{"formula": "P63/mmc Li3P(10-11) on Pm-3m BaSnO3(100)", "xc": "r²SCAN+rVV10", "work of separation [J/m²]": 1.98, "shortest distance across [Å]": 1.84, "interface dipole [eV]": -1.39}
{"formula": "SrO2(001) on a hexagonal CdS(11-20) substrate", "xc": "r²SCAN+rVV10", "work of separation [J/m²]": 0.361, "shortest distance across [Å]": 2.88, "interface dipole [eV]": -0.606}
{"formula": "HfS2(0001) on a Mg2Ge(110) substrate", "xc": "r²SCAN+rVV10", "work of separation [J/m²]": 0.462, "shortest distance across [Å]": 2.61, "interface dipole [eV]": 1.11}
{"formula": "CuSbS2(001) on a TaON(111) substrate", "xc": "r²SCAN+rVV10", "work of separation [J/m²]": 0.767, "shortest distance across [Å]": 2.15, "interface dipole [eV]": -0.661}
{"formula": "Pm-3m LaZn(100) on I-4 ZnIn2Te4(100)", "xc": "r²SCAN+rVV10", "remark": "this method failed a lab check: work of separation", "work of separation [J/m²]": 1.66}
{"formula": "Sn(100) on a ZrSi2(021) substrate", "xc": "r²SCAN+rVV10", "work of separation [J/m²]": 1.28, "shortest distance across [Å]": 2.66, "contact potential [eV]": -0.873}
{"formula": "Ni3S2(21-31) on a BaTi2O5(10-1) substrate, coincidence cell 2", "xc": "r²SCAN+rVV10", "remark": "this method failed a lab check: work of separation", "work of separation [J/m²]": 0.849}
{"formula": "interface between RuAl(110) and Mo-terminated tungsten carbide-structured MoC(0001)", "xc": "r²SCAN+rVV10", "work of separation [J/m²]": 4.79, "work of adhesion (at most twice the metal's surface energy) [J/m²]": 4.79, "contact angle [degrees]": 39.5, "spacing [Å]": 2.31}
{"formula": "Nb6C5(11-1) on a BaPdS2(110) substrate", "xc": "r²SCAN+rVV10", "remark": "this method failed a lab check: work of separation", "work of separation [J/m²]": 2.42}
{"formula": "NaInSe2(01-12) on a GaS(0001) substrate", "xc": "r²SCAN+rVV10", "work of separation [J/m²]": 0.140, "shortest distance across [Å]": 3.44, "interface dipole [eV]": 0.0116}
{"formula": "Im-3m Nb(110) on R-3c NdAlO3(11-20), fit 3", "xc": "r²SCAN+rVV10", "remark": "this method failed a lab check: work of separation", "work of separation [J/m²]": 1.96}
{"formula": "Zr5Te4(110) on a Cr5B3(001) substrate", "xc": "r²SCAN+rVV10", "work of separation [J/m²]": 2.47, "shortest distance across [Å]": 2.50, "contact potential [eV]": -0.839}
{"formula": "Pnma SrY2O4(100) on R-3m RbDyS2(0001)", "xc": "r²SCAN+rVV10", "work of separation [J/m²]": 0.792, "shortest distance across [Å]": 2.82, "interface dipole [eV]": 2.01}
{"formula": "Pnma SrNbO3(101) on Fm-3m Au(100), fit 2", "xc": "r²SCAN+rVV10", "work of separation [J/m²]": 1.82, "shortest distance across [Å]": 3.22, "contact potential [eV]": -3.42}
{"formula": "Fm-3m Pd(100) on Ia-3d Y3Al5O12(100)", "xc": "r²SCAN+rVV10", "remark": "this method failed a lab check: work of separation", "work of separation [J/m²]": 1.35}
{"formula": "ZrRu(100) on a PdSe(001) substrate", "xc": "r²SCAN+rVV10", "remark": "this method failed a lab check: work of separation", "work of separation [J/m²]": 3.76}
{"formula": "SrAl4O7(110) on a MoSe2(0001) substrate", "xc": "r²SCAN+rVV10", "work of separation [J/m²]": 0.389, "shortest distance across [Å]": 2.73, "interface dipole [eV]": 0.157}
{"formula": "In(101) on a Zr(0001) substrate, coincidence cell 3", "xc": "r²SCAN+rVV10", "work of separation [J/m²]": 2.83, "shortest distance across [Å]": 3.10, "contact potential [eV]": -0.350}
{"formula": "GaS(0001) on a PbSe(100) substrate", "xc": "r²SCAN+rVV10", "work of separation [J/m²]": 0.305, "shortest distance across [Å]": 3.58, "interface dipole [eV]": -0.0664}
{"formula": "In(101) on a Hf5Ge3(10-10) substrate", "xc": "r²SCAN+rVV10", "work of separation [J/m²]": 2.61, "shortest distance across [Å]": 2.74, "contact potential [eV]": 0.180}
{"formula": "C2/m Ti8Se3(001) on P-4m2 Ga2AsP(100) [zincblende (110)]", "xc": "r²SCAN+rVV10", "remark": "this method failed a lab check: work of separation", "work of separation [J/m²]": 2.05}
{"formula": "Ta2C(0001) on a CaMg2N2(0001) substrate", "xc": "r²SCAN+rVV10", "remark": "this method failed a lab check: work of separation", "work of separation [J/m²]": 1.33}
{"formula": "Ca5P3O12F(0001) on a rhombohedral MoS2(0001) substrate", "xc": "r²SCAN+rVV10", "work of separation [J/m²]": 0.296, "shortest distance across [Å]": 2.91, "interface dipole [eV]": -0.117}
{"formula": "RuSb2(010) on a SiB3(100) substrate", "xc": "r²SCAN+rVV10", "work of separation [J/m²]": 2.55, "shortest distance across [Å]": 2.30, "interface dipole [eV]": -0.584}
{"formula": "Zr2Si(211) on a LaMg2(111) substrate", "xc": "r²SCAN+rVV10", "work of separation [J/m²]": 2.29, "shortest distance across [Å]": 2.63, "contact potential [eV]": 0.942}
{"formula": "P21/c Sr2B2O5(001) on P42/mnm MgF2(100)", "xc": "r²SCAN+rVV10", "work of separation [J/m²]": 0.816, "shortest distance across [Å]": 2.00, "interface dipole [eV]": -1.88}
{"formula": "P2/c GdTaO4(001) on P-43m Cu3VSe4(110)", "xc": "r²SCAN+rVV10", "work of separation [J/m²]": 0.814, "shortest distance across [Å]": 1.87, "interface dipole [eV]": 0.120}
{"formula": "Ti2AlC(0001) on a HfN(100) substrate", "xc": "r²SCAN+rVV10", "work of separation [J/m²]": 2.64, "shortest distance across [Å]": 2.64, "contact potential [eV]": 2.54}
{"formula": "MgCN2(11-20) on a GeS(100) substrate", "xc": "r²SCAN+rVV10", "work of separation [J/m²]": 0.367, "shortest distance across [Å]": 2.91, "interface dipole [eV]": 0.178}
{"formula": "I4/mmm TiAl3(112) on Im-3m Na(110)", "xc": "r²SCAN+rVV10", "work of separation [J/m²]": 1.02, "shortest distance across [Å]": 2.94, "contact potential [eV]": 1.27}
{"formula": "YPO4(100) on a CdSnAs2(101) substrate", "xc": "r²SCAN+rVV10", "work of separation [J/m²]": 0.478, "shortest distance across [Å]": 2.35, "interface dipole [eV]": -0.208}
{"formula": "TiO2(100) [P4_2/mnm] on a BaGeO3(001) substrate", "xc": "r²SCAN+rVV10", "work of separation [J/m²]": 1.12, "shortest distance across [Å]": 1.96, "interface dipole [eV]": 3.35}